DFT results

Task: estimate the DFT-r2SCAN result for Li4Ba [P6_3/mmc, No. 194].
Answer: field gradient Vzz (Ba) -3.07 ×10²¹ V/m², field gradient's asymmetry (Ba) 0.14, quadrupole coupling size (Ba) 17.5 MHz and highest NQR line (Ba) 8.79 MHz

Q: What does DFT-r2SCAN give for Pd3Ag [Imm2, No. 44]?
A: The unscreened plasma energy of free electrons is 5.18 eV, the least unscreened plasma energy over polarisations is 4.83 eV, the lowest plasmon is 7.53 eV, the plasmonic quality −ε1/ε2 at 633 nm is 0.52, the sunlight absorbed by an opaque piece is 33 % and the daylight through a 10 nm film is 26 %.

Task: estimate the r2SCAN+U result for Cr(SO4)2 [P1, No. 1].
Answer: net moment 0.18 μB per atom

Q: What does DFT-r2SCAN give for La3CuGa3Ge2 [P-62m, No. 189]?
A: The absorption of a small sphere in water (400 to 700 nm) is 12 μm²/μm³ and the absorption of a small sphere in water (700 to 1350 nm) is 4.0 μm²/μm³.